Simulation summary

1. cubic AlMnNiRu in F-43m, No. 216: GGA-PBEsol density of states within about 0.4 eV of the Fermi level 0.704 states/eV per atom, spin polarisation near the Fermi level 57.68 %, largest spin moment on one atom 3.056 μB
2. cubic hafnium dodecaboride (HfB12) in Fm-3m, No. 225, (001) surface plane, 7.3 Å film: GGA-PBEsol surface energy 4.02 J/m²
3. CoPdNi4 in Cmmm: GGA-PBEsol theoretical band gap 0.00 eV
4. Hf2ZrTi3N6 in P3m1, V substituting for Hf (site 2 of 2), 1 in 8: r2SCAN+D3(BJ) substitution energy 1.50 eV
5. monoclinic BeS2Zn in Cm, No. 8, (010) surface plane, 9.0 Å film: HISS theoretical band gap 4.29 eV
6. tetragonal As4BeSn2Zn in I-42m, No. 121, neutral zinc vacancy defect (VZn), 32-atom cell, from the pure elements: HSE (remark: doubtful: it includes the strain energy of another functional's geometry) formation energy 3.23 eV
7. tetragonal ordered Zr0.8Ti0.2N in I4/m, No. 87: r²SCAN density of states within about 0.4 eV of the Fermi level 0.374 states/eV per atom
8. trigonal OZr2 in P-3m1, No. 164, carbon dopant on an oxygen site (CO), 1 in 9: GGA-PBEsol substitution energy 3.40 eV